Computed values

With r2SCAN+rVV10, we obtain for MeOH adsorbed on Si(111), with one Cl on each top Si atom (non-dissociative adsorption, θ = 0.87 nm⁻²) a shortest nonbonded distance from H of the adsorbed species to Cl of the substrate surface of 2.69 angstrom, a largest change in O–H bond distance upon adsorption of 0.002 angstrom, a largest change in C–H bond distance upon adsorption of 0.001 angstrom and a largest change in C–O bond distance upon adsorption of -0.001 angstrom.